According to r2SCAN, neutral interstitial F in Ga₂ScYN₄ (P2/m, No. 10) (32-atom supercell, referenced to the pure elements) has an energy of formation of -0.58 eV.
According to PBEsol, Ga₃PtMg (I4mm, No. 107) has an elastic constant C33 of 204.5 GPa, an elastic constant C44 of 28.89 GPa, a VRH Poisson's ratio of 0.337, a polycrystalline longitudinal sound velocity of 3.974 km s⁻¹, a polycrystalline transverse sound velocity of 1.973 km s⁻¹ and a Debye characteristic temperature from elastic data of 253.8 K.
According to HSE06, a neutral In self-interstitial in In₄Au₃Sb₂ (P3m1, No. 156) (supercell size: 36 atoms) has a DOS near EF (about ±0.4 eV) of 0.279 states/eV per atom.
According to PBEsol, UPO₄Cl (Cmcm, No. 63) has a volume of 15.2 A^3/atom.
At the LDA level, Al₉YCa₂ (R3̄m, No. 166) (remark: doubtful) shows a DOS near EF (about ±0.4 eV) of 0.406 states/eV per atom.
According to r2SCAN+SOC, a Ge substitutional on Si (site 2 of 3) in Ir₃RuY₂Si₄ (P4̄m2, No. 115) (substitution level 1/16) has a DOS near EF (about ±0.4 eV) of 0.449 states/eV per atom.
At the r2SCAN-L level, the (010) surface of Ti2Ni2GeSi (Pmc21) (21.1 Å film) shows a WF of 3.85 eV.
According to PET-OMAD-S (machine-learned potential), Ag2Al (P4/nmm) has a volume of 16.3 A^3/atom.